Simulation summary

The recoil ejection of H2O from the surface of rearranged form of amorphous SiO2 with OH, then modified (added HCl: 1.4 per nm²) (kick along the outward normal to the group H2O as a whole, which has no covalent bonds to the surface and whose O lies 2.30 Å below the highest atom, 1.45 nm² cell at 0 K, one trajectory after a recoil of 1.096 eV) was studied in r2SCAN molecular dynamics (remark: may be off, as the trajectory didn't conserve energy well; a learned potential made the glass), where its magnetic moment within the H2O's atomic spheres (at 16.3 fs) equals 0.00 μB, its magnetic moment within the H2O's atomic spheres (at 31.3 fs) equals 0.00 μB, its magnetic moment within the H2O's atomic spheres (at 47.8 fs) equals 0.00 μB, its magnetic moment within the H2O's atomic spheres (at 65.09 fs) equals 0.00 μB, its magnetic moment within the H2O's atomic spheres (at 83.91 fs) equals 0.00 μB and its magnetic moment within the H2O's atomic spheres (at 104.91 fs) equals 0.00 μB.